DFT results

monoclinic ReTl2Cl2F4 [No. 12]; r²SCAN+rVV10; maximum spin moment within an atomic sphere: 1.41 μB
rhombohedral MgCa3Br8 [No. 166]; r²SCAN+rVV10 shifted to the HSE06 gap; optical absorption edge at 1 μm⁻¹ (direct transitions only): 5.51 eV; calculated onset–gap separation (E_onset − E_gap): 0.34 eV; optical absorption edge at 10 μm⁻¹ (direct transitions only): 6.36 eV; absorption coefficient at 589 nm from direct transitions: 0.00 per μm; ideal PCE at 0.5 μm absorber thickness (direct transitions only): 0.0 %
cubic RhRuMnSb [No. 216], Ru-99 Moessbauer spectrometry; r²SCAN; Ru isomer shift δ (vs. Ru metal): -0.68 mm/s; Ru Mössbauer quadrupole coupling constant e²qQ: 0.00 mm/s
orthorhombic InZn2Ba2 [No. 65]; r²SCAN; hyperbolic spectral bandwidth Δ(ħω): 0.00 eV; average interband contribution to Im(ε) in the 800–2500 nm range: 31
orthorhombic ThY2Si4 [No. 71]; r²SCAN; CIE 1976 lightness: 77; CIE 1976 a* coordinate: -1; colour coordinate b*: 11; CIELAB chroma C*: 11
cubic InAuY2 [No. 225]; r²SCAN; Y 4d orbital occupancy per atom: 2.0; occupied Y 4d band center relative to the Fermi level: -2.39 eV; Au 5d orbital occupancy per atom: 9.6; occupied Au 5d band center relative to the Fermi level: -4.81 eV; In 5s orbital occupancy per atom: 1.2; occupied In 5s band center relative to the Fermi level: -5.88 eV
monoclinic TaZr2Te6 [No. 12]; r²SCAN+rVV10; CIE 1976 lightness: 62; CIE 1976 a* coordinate: 10; colour coordinate b*: 4; CIELAB chroma C*: 11
tetragonal ZnNiSc2 [No. 123]; r²SCAN; Sc 3d orbital occupancy per atom: 2.0; occupied Sc 3d band center relative to the Fermi level: -1.86 eV; Ni 3d orbital occupancy per atom: 8.9; occupied Ni 3d band center relative to the Fermi level: -2.12 eV; Zn 3d orbital occupancy per atom: 9.9; occupied Zn 3d band center relative to the Fermi level: -7.22 eV
orthorhombic PaLiRbSe3 [No. 63]; r²SCAN+rVV10; Pa spin moment magnitude (with SOC): 0.90 μB
monoclinic Hf2Sc2N3 [No. 12]; r²SCAN; reflectivity at 450 nm: 50 %; reflectivity at 550 nm: 55 %; reflectivity at 633 nm: 52 %; reflectivity at 650 nm: 51 %
orthorhombic AuMgKSe2 [No. 67]; r²SCAN+rVV10; average Bader charge of K: 0.84 e; average Bader charge of Mg: 1.65 e; average Bader charge of Au: -0.20 e; average Bader charge of Se: -1.15 e
orthorhombic Sn3Ga2Y3 [No. 63]; r²SCAN; unscreened Drude plasma energy: 3.28 eV; smallest principal Drude plasma energy ħω_p: 3.14 eV; lowest plasmon energy: 13.91 eV; solar absorptance αs (opaque): 42 %; visible light transmittance of a 10 nm film: 19 %; hyperbolic spectral bandwidth Δ(ħω): 0.00 eV